First-principles data

r²SCAN predicts that TmRh₄B₄ [P4₂/nmc, tetragonal] has a thulium 5d occupation number per atom of 1.9, a centre of gravity of the occupied Tm 5d states with respect to the Fermi energy of -3.70 eV, a rhodium 4d occupation number per atom of 8.1, a centre of gravity of the occupied Rh 4d states with respect to the Fermi energy of -3.64 eV, a boron 2p occupation number per atom of 2.4 and a centre of gravity of the occupied B 2p states with respect to the Fermi energy of -4.85 eV.
r²SCAN predicts that IrAu₄Zn₅ [P4/mmm, tetragonal] has an unscreened Drude plasma frequency ħω_p of 7.15 eV, a lowest of the three principal unscreened plasma energies of 6.59 eV, a plasmonic quality factor −ε_1/ε_2 at 633 nm of 1.4, a solar absorptivity of the opaque material of 24 %, a luminous transmittance of a 10 nm thick film of 31 % and a hyperbolic window width of 0.00 eV.
r²SCAN+rVV10 gives SrEuAu₂Sb₂ [P-3m1, trigonal] a V/N of 27 Å³/atom.
r²SCAN+rVV10 gives K3Tb2DySe6 [C2/m] a minimum dysprosium–selenium bond distance d_min of 2.87 angstrom, a minimum terbium–selenium bond distance d_min of 2.88 angstrom and a minimum potassium–selenium bond distance d_min of 3.26 angstrom.
r²SCAN gives Au₂Zn₄Ga [C2/m, monoclinic] a gold 5d occupation number per atom of 9.7, a centre of gravity of the occupied Au 5d states with respect to the Fermi energy of -5.32 eV, a zinc 3d occupation number per atom of 10, a centre of gravity of the occupied Zn 3d states with respect to the Fermi energy of -7.68 eV, a gallium 4s occupation number per atom of 1.6 and a centre of gravity of the occupied Ga 4s states with respect to the Fermi energy of -6.68 eV.
r²SCAN gives ErCd₃ [Cmcm, orthorhombic] an elastic stiffness constant C11 of 78.8 GPa, an elastic stiffness constant C12 of 54.6 GPa, an elastic stiffness constant C13 of 52.0 GPa, an elastic stiffness constant C22 of 104 GPa, an elastic stiffness constant C23 of 34.3 GPa and an elastic stiffness constant C33 of 128 GPa.
r²SCAN predicts that Ti₂Mn₃Fe [R-3m, rhombohedral] has a 400–700 nm absorption cross section per volume of a sphere in water in the small-particle limit of 13 μm²/μm³ and a 700–1350 nm absorption cross section per volume of a sphere in water in the small-particle limit of 3.4 μm²/μm³.
r²SCAN predicts that BaPd₂SbP [I4/mmm, tetragonal] has an avg. Bader charge (Ba) of 1.31 e, an avg. Bader charge (Pd) of -0.35 e, an avg. Bader charge (Sb) of -0.21 e and an avg. Bader charge (P) of -0.40 e.